## Al4Te2SeS in P3m1
PBEsol+D3 results
harmonic average of the effective mass of holes over crystal directions: 0.372 m₀